amorphous SiO$_{2}$ surface with an OH density of 4.1 nm⁻², reaction O-H* + Ru(PhEt)(Et-chd) → O-Ru(PhEt)(Et-chd·H)* (Ru(PhEt)(Et-chd) = (1-ethyl-1,4-cyclohexadiene)(ethylbenzene)ruthenium) at a full inhibitor layer of butylphosphonic acid (bound by BuPO3H2 + OH* → PC4H10O3* + H2O; 3.4 per nm²), A = 1.45 nm², P = 10 Pa | transition-state theory on r2SCAN+rVV10 (remark: not checked against measurements; a structure isn't fully relaxed; from a constrained structure, not a true saddle; one patch of a glass that a learned potential made; the final products' energy is unknown; the slab has a lower form; with estimated vibrations) | lg(r$_{net}$ / s⁻¹) per site, competing pathways excluded, T = 150 °C -70.8 | lg(r$_{net}$ / s⁻¹) per site, competing pathways excluded, T = 250 °C -57.7 | lg(r$_{net}$ / s⁻¹) per site, competing pathways excluded, T = 350 °C -48.8
gas-phase dissociative ionization e⁻ + HfCl3(acac) → HfCl2(acac)⁺ + Cl + 2 e⁻, acac: acetylacetonato | r2SCAN-D4//ωB97X-D3(BJ) (remark: not checked against measurements) | thermodynamic threshold energy at 0 K 10.42 eV
Os (P63/mmc), free-standing 0.48 nm diameter [10-10] nanowire, 6 atoms per repeat | r²SCAN | fractional coordination loss 1 − ⟨Z⟩/Z$_{bulk}$ of the ideal cut (neighbors within 3.21 Å) 53 % | proportion of under-coordinated atoms in the unrelaxed, as-cut geometry 100 %
SiH$_{4}$ adsorbate on a Mo/Si-terminated (110) slab of tetragonal MoSi$_{2}$ | detailed balance with unit sticking on RPBE//rev-vdW-DF2 (remark: the same calculation in rev-vdW-DF2 missed its lab check on binding energies) | log10 of the thermal desorption rate constant k$_{des}$ in s⁻¹ at 200 °C 9.0 | log10 of the thermal desorption rate constant k$_{des}$ in s⁻¹ at 300 °C 10.2 | log10 of the thermal desorption rate constant k$_{des}$ in s⁻¹ at 400 °C 10.9
elemental silicon (Si) (Fd-3m), sheared along [1-10] on (110), cell otherwise free to relax | r²SCAN | shortest interatomic distance d(Si–Si) at the highest stress for pairs that were neighbours before straining 2.36 Å | maximum Si-Si distance at maximum stress among pairs that are neighbors at zero strain 2.39 Å
gaseous Y(MeCp)3, name: tris(methylcyclopentadienyl)yttrium | PBE0-D3(BJ)//ωB97X-D3(BJ) (remark: not checked against measurements) | ionisation energy (vertical) 6.72 eV | adiabatic ionization energy 6.66 eV
diamond (carbon), substitutional Fe (FeC), 1 × 10²⁰ neutral defects per cubic centimeter | r2SCAN + T-matrix and Boltzmann transport (remark: this method missed its lab check) | k$_{L}$ (T = 200 K) 1080 W/mK | k$_{L}$ (T = 400 K) 534 W/mK | k$_{L}$ (T = 600 K) 450 W/mK
isolated neutral Si–Kr atom pair, zero of energy at infinitely separated atoms, lowest electronic state obtained | scalar-relativistic r2SCAN (remark: not checked against measurements) | interaction energy at a separation of 1.1 Å 73.22 eV | interaction energy at a separation of 1.2 Å 50.17 eV | interaction energy at a separation of 1.3 Å 34.06 eV | interaction energy at a separation of 1.4 Å 23.00 eV | interaction energy at a separation of 1.5 Å 15.48 eV | interaction energy at a separation of 1.6 Å 10.41 eV
Al2 Ba1 (Fd-3m), crystal structure from r2SCAN | PBEsol + Boltzmann transport with a constant mean free path (remark: the same calculation in r2SCAN missed its lab check; the mean Hall coefficient's sign depends on the scattering that is assumed) | ordinary Hall coefficient R$_{0}$ in the weak-field limit at 295 K (negative for electron-like carriers) 3.99 ×10⁻¹⁰ m³/C
OH/4H-SiC(0001) (one OH on every first-layer Si), reaction O-H* + MoF6 → O-MoF5* + HF, A = 0.98 nm², P = 10 Pa | transition-state theory on optB88-vdW//r2SCAN+rVV10 (remark: r2SCAN+rVV10 missed its lab check on sticking probabilities; a higher saddle may lie on the way; an electron probably moves on adsorption; on the hexagonally stacked one of this polytype's two terraces) | lg(r$_{net}$ / s⁻¹) per site, competing pathways excluded, T = 150 °C -0.7 | lg(r$_{net}$ / s⁻¹) per site, competing pathways excluded, T = 250 °C -0.8 | lg(r$_{net}$ / s⁻¹) per site, competing pathways excluded, T = 350 °C -0.8 | lg(r$_{net}$ / s⁻¹) per site, competing pathways excluded, T = 450 °C -0.8
the gas-phase reaction BH2I → BH + HI | ωB97M(2)//PBE0-D3(BJ) (remark: not checked against measurements; the saddle lies below the separated products) | Δ‡H at 298 K (one step) 412.3 kJ/mol
the gas-phase ion-pair formation e⁻ + W(N2) → W⁻ + N2⁺ + e⁻ | PBE0-D3(BJ)//ωB97X-D3(BJ) (remark: not checked against measurements; includes a large, rough spin-orbit shift; a ground state's spin is unsure) | thermodynamic threshold energy at 0 K 15.50 eV
thermal ALD of NiSi$_{2}$ on Si-terminated NiSi$_{2}$(111) using NiCl$_{2}$(TMEDA) followed by SiH$_{2}$I$_{2}$, doses: 10 Pa for 2 s then 100 Pa for 10 s, with 5 s purges, tmeda: tetramethylethylenediamine | a mean-field microkinetic model on optB88-vdW//rev-vdW-DF2 (worse than guessing on published processes) (remark: this model missed its lab check; growth from the precursor alone may be false; the model has no sink for the precursor's carbon, so any that stays limits growth; saturation is unsure, as dense layers rebuild the surface; no growth of NiSi2; that may be false, as this functional puts deposition too far uphill; not yet steady) | net Ni deposition per ALD cycle at 100 °C 0.00 atoms/nm² | net Si deposition per ALD cycle at 100 °C 0.00 atoms/nm²
perovskite SrTiO3 with 1 Mg for Ti and 1 O vacancy in 8 formula units, lowest arrangement found, stress-free, space group P1, pseudocubic axes a ≤ b ≤ c | PBEsol on r2SCAN+rVV10 geometries (remark: not checked against measurements; its symmetry isn't settled) | avg. Mg Born effective charge (BEC, aa component) 1.91 e | average Z*$_{bb}$(Mg) 2.79 e | mean Z*$_{cc}$(Mg) 2.79 e | avg. O Born effective charge (BEC, aa component) -2.98 e | average Z*$_{bb}$(O) -3.01 e | mean Z*$_{cc}$(O) -3.02 e
amorphous ternary oxide containing indium and gallium in a mole ratio of 2 to 1, H atom (neighbours In at 2.12 Å (which has 6 O); nearest O at 1.87 and 2.76 Å) with the most spin in its sphere at interstitial H (charge 0; as H on metal; nearest metals In at 2.1 Å, Ga at 2.7 Å, In at 2.8 Å, In at 3.2 Å and Ga at 3.2 Å) | LAK on r2SCAN geometries (remark: a learned potential made the glass; the structure isn't a minimum in HSE06; this form is never the stable one in HSE06) | l = 0 component of the spin population in the atom's PAW augmentation sphere 0.259 electrons
pair of neutral Ge atoms in vacuum, zero of energy at infinitely separated atoms, lowest electronic state obtained | scalar-relativistic Hartree-Fock (remark: not checked against measurements) | interaction energy at a separation of 0.25 Å 10409.1 eV | interaction energy at a separation of 0.3 Å 6856.6 eV | interaction energy at a separation of 0.35 Å 4515.9 eV | interaction energy at a separation of 0.4 Å 3101.8 eV | interaction energy at a separation of 0.45 Å 2225.7 eV | interaction energy at a separation of 0.5 Å 1630.2 eV
hexagonal gallium(III) nitride, Si on the N site (SiN), spin magnetic moments of 2 and 1 μB in charge states +1 and 0, respectively | DD-r2SCAN (remark: one charge is never the lowest (negative U); the same atoms are lower as another defect; such values missed their lab check) | classical (Franck-Condon) emission energy for radiative electron capture at charge +1 1.72 eV | vertical photoionization energy for electron emission from charge state 0 2.80 eV | vertical emission energy for radiative hole capture at charge state 0 0.90 eV | vertical excitation energy from the VBM to the defect level, initial charge state +1 1.98 eV
MnP-type NiSi (110) twin boundary with Al in place of Si, areal solute density 1.47 atoms/nm² | LAK + Landauer transport (remark: the same calculation in r2SCAN missed its lab check on pure metals' clean boundaries; may not be converged) | segregation-induced change in GB specific resistance 0.020 fΩ m² | resistance–area product (RA) 1.20 fΩ m² | average electron reflection coefficient 41.9 % | Landauer conductance per unit area 0.3481 ×10¹⁵ S/m²
reaction Co(iPr-dad)2(g) + SiCl4(g) → CoSi(s) + 4 CH3CHCH2(g) + 4 HCN(g) + 4 HCl(g), iPr-dad: 1,4-diisopropyl-1,4-diazabutadiene | rev-vdW-DF2 (remark: this method missed its lab check, putting depositions too far uphill) | electronic energy of reaction 9.91 eV | free energy change of the reaction at 200 °C, 1 bar of each gas 1.00 eV | free energy change of the reaction at 300 °C, 1 bar of each gas -0.64 eV | free energy change of the reaction at 400 °C, 1 bar of each gas -2.27 eV
oxygen interstitial (O_i) in amorphous InGaZnO$_{4}$, at a site where it rests at charge 0 as a peroxide ion, with O bonded to Ga at 1.94 Å, Ga at 2.32 Å, and O bonded to Ga at 1.89 Å, Zn at 2.27 Å, Zn at 2.36 Å, Fermi level at the conduction band minimum, against ½O2 | HISS (remark: a learned potential made the glass; not checked against measurements, and a related check on crystals missed; a single hole may be bound too weakly; one site in one model) | energy required to form the defect in charge state -1 0.23 eV
the gas-phase ion-pair formation e⁻ + NiF(acac) → NiF⁺ + acac⁻ + e⁻, acac: acetylacetonato | ωB97M-V//ωB97X-D3(BJ) (remark: not checked against measurements) | thermodynamic threshold energy at 0 K 10.70 eV
Cu impurity at the Sigma 11 (113) symmetric tilt boundary about [1-10] in fcc Rh, lowest-energy site, one solute atom per 0.84 nm² | r²SCAN | shortest Cu-Rh distance from the solute 2.51 Å | Bader charge on the Cu solute atom 0.23 e | V$_{Voronoi}$ of the Cu solute 13.9 Å³
an isolated pair of neutral Se and Lu atoms, lowest electronic state found, relative to the separate atoms | scalar-relativistic ωB97M-V (remark: not checked against measurements) | interaction energy at a separation of 0.35 Å 8345.3 eV | interaction energy at a separation of 0.4 Å 5649.9 eV | interaction energy at a separation of 0.45 Å 3965.7 eV | interaction energy at a separation of 0.5 Å 2855.0 eV | interaction energy at a separation of 0.6 Å 1519.4 eV | interaction energy at a separation of 0.7 Å 836.6 eV
doubly H-occupied O vacancy in amorphous indium gallium oxide (In/Ga = 1/1), avg. over sites | r2SCAN + transition-state theory (remark: a learned potential made the glass; not checked against measurements) | log10 hopping rate [s⁻¹], easiest (lowest-E$_{a}$) H hop among metals, charge 0, 100 °C -4.9 | log10 hopping rate [s⁻¹], easiest (lowest-E$_{a}$) H hop among metals, charge 0, 250 °C 0.3 | log10 hopping rate [s⁻¹], easiest (lowest-E$_{a}$) H hop among metals, charge 0, 400 °C 3.2
gas-phase dissociation c-C4H2F4 → C4HF4 (SMILES FC1(F)[C]=CC1(F)F) + H, parent molecule: 3,3,4,4-tetrafluorocyclobutene | ωB97M-V//ωB97X-D3(BJ) (remark: not checked against measurements) | 0 K bond dissociation energy 5.01 eV
gas-phase reaction WO2(NMe2)2 → WO2H(NMe2) + MeN=CH2 | PBE0-D3(BJ) (remark: not checked against measurements) | Δ‡H at 298 K (one step) 215.2 kJ/mol | ΔS^‡ for one step at 298 K, 1 bar -6 J/(mol K)
amorphous Si3N4 with 4.3 NH2 and 4.3 NH per nm², reaction [C5HF6O2]* + HfCl4 → Cl* + [C5HF6O2]HfCl3 at a full inhibitor layer of hexafluoroacetylacetone (enol) (bound by Hhfac + NH2* → C5HO2F6* + NH3; 1.7 per nm²), less one molecule per cell,, 1.16 nm² cell | rev-vdW-DF2//r2SCAN+rVV10 (remark: not checked against measurements; its edge-sharing tetrahedra may be unusually reactive; one patch of a glass that a learned potential made; other bonds change too; the slab has a lower form) | energy of the adsorbed products relative to the separated reactants -1.04 eV | energy of the separated products relative to the separated reactants -0.05 eV
AlCl₃/Ru(0001) | RPBE//rev-vdW-DF2 (remark: the same calculation in rev-vdW-DF2 missed its lab check on binding energies; some starts fell apart, so it may be short-lived) | G$_{ads}$ (harmonic), 10 Pa, 200 °C 0.08 eV | G$_{ads}$ (harmonic), 10 Pa, 300 °C 0.32 eV | G$_{ads}$ (harmonic), 10 Pa, 400 °C 0.56 eV
isolated neutral Ta–Tl atom pair, in the lowest electronic state located | scalar-relativistic r2SCAN | HOMO eigenvalue at an interatomic distance of 1.6 Å -3.79 eV | HOMO eigenvalue at an interatomic distance of 1.8 Å -3.71 eV | HOMO eigenvalue at an interatomic distance of 2 Å -3.80 eV | HOMO eigenvalue at an interatomic distance of 2.2 Å -3.58 eV | HOMO eigenvalue at an interatomic distance of 2.4 Å -3.45 eV | HOMO eigenvalue at an interatomic distance of 2.6 Å -4.28 eV
aqueous half-reaction [Ir(NH3)3(H2O)3]⁴⁺ + e⁻ ⇌ [Ir(NH3)3(H2O)3]³⁺ | PBE0-D3(BJ)/SMD//B3LYP-D4 with 12 explicit outer waters (remark: the method's mean absolute error on like measurements is 0.19 V; a ligand is largely a radical, so the oxidation state is only formal) | standard half-cell reduction potential versus SHE 3.34 V
TiN(111) with θ(O) = 1 at the next N sites and θ(H) = 1/3 on top of the O, reaction Ru(chd)(CO)3 → Ru(chd)(CO)2* + CO (Ru(chd)(CO)3 = tricarbonyl(1,3-cyclohexadiene)ruthenium), slab cell with a surface area of 0.93 nm² | rev-vdW-DF2//r2SCAN+rVV10 (remark: r2SCAN+rVV10 missed its lab check on barriers) | activation energy from the adsorbed state 1.66 eV | TS energy relative to separated reactants 0.92 eV
splitting of surface-bound SiICH$_{3}$ into surface-bound CH$_{3}$ and SiI on the Si-terminated (210) face of TiSi (b shortest, a longest) | rev-vdW-DF2 (remark: not checked against measurements) | Δ$_{r}$E for separately adsorbed species 0.60 eV